Simulation summary

* Al4CuPt(101) surface (P4/mmm), t_film = 6.7 Å: DFT (PBEsol) surface energy 1.30 J m-2
* low quartz (silica), (0001) surface plane, t_film = 7.3 Å: PBEsol+D3(BJ) (remark: doubtful: it includes the strain energy of another functional's geometry) surface energy 2.43 J m-2 [experiment: SiO2 (quartz, P3121): mean surface energy 0.78 J/m² (powder)]
* aluminum tantalate(001) surface (P2/c), t_film = 9.9 Å: DFT (PBE) surface energy 1.40 J m-2
* cadmium antimonide(010) surface (Pbca), t_film = 8.3 Å: DFT (PBE) (remark: doubtful: it includes the strain energy of another functional's geometry) surface energy 0.30 J m-2